Simulation summary

Sc2Se4Ti (Cmmm, orthorhombic), in the unit cell of Sc2HfSe4 / HISS / calculated electronic band gap 0.00 eV